Simulation summary

Within r2SCAN+rVV10, SrF₂(111) on a Bi₂Se₃O₁₀(100) substrate is found to have a work of separation W_sep of 0.462 J m⁻², a d_min (film–substrate) of 2.05 Å and an interface dipole potential step ΔV of -0.860 eV.
Within r2SCAN+rVV10 with HSE06 band edges, a bilayer with WS₂ on top of ZrSe₃ is found to have a conduction band lineup (WS₂ measured from ZrSe₃) of 0.795 eV.
Within r2SCAN+rVV10 with HSE06 band edges, R-3m AgInO2(01-12) on I4/mmm CaO2(001) is found to have a valence band lineup (AgInO₂ measured from CaO₂) of 1.13 eV and a conduction band lineup (AgInO₂ measured from CaO₂) of -2.37 eV.
Within r2SCAN+rVV10 with HSE06 band edges, a CdTe(100)/trigonal La₂O₃(0001) junction is found to have a valence band lineup (CdTe measured from La₂O₃) of 1.86 eV and a conduction band lineup (CdTe measured from La₂O₃) of -2.12 eV.
Y₂BiO₂(001) on a BaO(100) substrate was studied in r2SCAN+rVV10 (remark: this method failed a lab check: work of separation), where its work of separation W_sep equals 1.30 J m⁻².
Within r2SCAN+rVV10, Os(0001) on Mo2N(100) (anti-anatase structure) is found to have a work of separation W_sep of 4.44 J m⁻², a work of adhesion W_ad (at most 2γ_metal) of 4.44 J m⁻², a contact angle of 77.5 ° and a film–substrate separation of 2.24 Å.
Al(111) on a Sr₃BiN(110) substrate was studied in r2SCAN+rVV10, where its d_min (film–substrate) equals 3.04 Å and its interface dipole potential step ΔV equals 2.11 eV.
P21/m ZrSe3(101) on F-43m CdS(100) was studied in r2SCAN+rVV10 with HSE06 band edges, where its valence band lineup (ZrSe₃ measured from CdS) equals 0.342 eV and its conduction band lineup (ZrSe₃ measured from CdS) equals -0.821 eV.